Calculated properties

Compound & System & Method & Remark & ¹¹⁵In C_Q [MHz] \\
\hline
In-Zn-O in the amorphous phase (In:Zn at. ratio 1:1) & In atom (bonded to 6 O at 2.15 to 2.26 Å), quenched structure 1, no defects & LAK on r2SCAN geometries & such values missed their lab check, which had only other elements; a learned potential made the glass & -156 \\